First-principles data

* MoScC2 (space group Pmmn, no. 59): r²SCAN spin polarization of the current (negative for minority spin) 0.0 %, smallest unscreened plasma frequency for any polarisation direction 1.53 eV, free-carrier plasma frequency along the direction where it is highest 2.14 eV, ρλ 25.9 10⁻¹⁶ Ω m², best-axis resistivity scaling figure of merit ρ_0 × λ 20.9 10⁻¹⁶ Ω m², ρ_0λ along the worst transport axis 38.2 10⁻¹⁶ Ω m²
* Cs3PO4 (space group Pnma, no. 62): r²SCAN volume per atom 22.1 Å3/atom
* ZrThBr8 (space group C2, no. 5): HSE06 calculated minimum direct band gap 3.72 eV
* BiSb (space group Fm-3m): r2SCAN+rVV10 E_f 0.04 eV/atom
* Li2B7N5H8 (space group P1, no. 1): G0W0 from r2SCAN, before the exciton calculated G0W0 band gap without excitonic effects 7.03 eV
* InSb2Te (space group R-3m, no. 166): r²SCAN density 5.70 g/cc, E_hull (compound itself excluded from the hull) 21 meV atom⁻¹, cohesive energy (E_coh) 2.66 eV/atom, density of states at the Fermi level 0.06 per eV per atom
* LiAs (space group P21/c, no. 14): HSE06 calculated energy gap 0.99 eV
* Ru2VTa3 (space group Cmmm, no. 65): r2SCAN+rVV10 volume per atom 15.4 Å3/atom
* MoK2O3S (space group C2/m, no. 12): r2SCAN+rVV10 density 3.05 g/cc, E_hull (compound itself excluded from the hull) -3 meV atom⁻¹, cohesive energy (E_coh) 4.79 eV/atom
* La2NCl (space group R-3m, no. 166): anisotropic Eliashberg theory in PBEsol anisotropic Eliashberg T_c 0.0 K
* PtPdLi2H2 (space group P4/mmm, no. 123): r²SCAN resistivity ρ at 300 K 3.3 uOhm cm
* ThPtSe (space group P4/nmm, no. 129): r²SCAN volume per atom 23.5 Å3/atom